Computed values

| Formula | Symmetry | Case | Functional | Remark | Result |
|---|---|---|---|---|---|
| TiRuSi | Ima2 | r2SCAN structure, axes c < a < b | HSE06 + Boltzmann transport with a constant relaxation time | the same calculation in r2SCAN missed its lab check on Hall coefficients for a constant mean free path; a component's sign depends on the scattering that is assumed; so anisotropic that a polycrystal's value can lie far from the mean | ordinary R_H at 295 K (H ∥ a, low-field limit, negative if electron-like) -14.2 ×10⁻¹⁰ m³/C; ordinary low-field Hall coefficient R_H for B ∥ b at 295 K (negative for electrons) 11.8 ×10⁻¹⁰ m³/C; ordinary Hall resistivity per unit field ρ_H/B at 295 K for weak B along c (negative for electron-like conduction) -7.92 ×10⁻¹⁰ m³/C; directional mean of the ordinary Hall coefficient for ω_cτ ≪ 1 at 295 K (R_H < 0 for electrons) -3.43 ×10⁻¹⁰ m³/C |
| zinc-blende boron phosphide | F-43m | Mg_B defect, charge -1 | HSE06 (partly with r2SCAN force constants) + T-matrix | not checked against measurements | phonon-scattering resonance frequency f_res 4.3 THz |
| SiCl4 adsorbed on chlorinated rutile TiO2(110) with 2.6 terminal and 2.6 bridging Cl per nm² | - | coverage 0.87 per nm², intact | HSE06-D3//r2SCAN+rVV10 | not checked against measurements; depends on the slab's thickness | adsorption energy, negative when adsorption is favourable -0.74 eV |
| gas-phase dissociative electron attachment e⁻ + AlMe2(SiH3) → AlMe2⁻ + SiH3 | - | - | CCSD(T)//ωB97X-D3(BJ) | not checked against measurements | 0 K thermochemical limit for the reaction 2.06 eV |